Simulation summary

DFT-r2SCAN predicts that H at the asymmetric 31° grain boundary (-5 -3 4)/(-3 2 1) in θ-CuAl2 (lowest-energy configuration from the search, coverage 3.63 nm⁻²) (remark: not checked against measurements) has a total segregation energy divided by the number of solute atoms (from the most stable site in bulk CuAl2, negative if bound) of -0.19 eV.